Calculated properties

We ran DFT-PBEsol on Sc$_4$TiVPd$_6$ (C2/m) and found that its density of states within about 0.4 eV of the Fermi energy is 0.918 states/eV per atom, its spin polarization near the Fermi level is 12.40 % and its max. atomic spin moment m$_s$ is 2.353 Bohr magnetons.

We ran DFT-PBEsol on In$_2$Y$_6$Ga$_3$Si (I4mm) and found that its density of states within about 0.4 eV of the Fermi energy is 0.670 states/eV per atom.